Compound  Space group  Case  Functional  Ionization potential [eV]
Al₂GaP₂As(0 1 0)  Imm2, orthorhombic  film thickness 17.6 Å  rSCAN  5.62
Si₃N₄  -  (0001)-oriented film, ca. 7 Å thick, outermost nitrogen exchanged for antimony  DFT-PBEsol  5.07
LuN(0 0 1)  Fm3̄m, cubic  film thickness 14.3 Å  PBE+D3(BJ)  3.28
α-Sn  Fd-3m  (111) surface, 7.5 Å film, hydrogen-capped  DFT-PBE  4.62